Simulation summary

crystal, space group, functional, magnetization M [μB per atom]
MgPt₂, I4/mcm, PBE, 0.00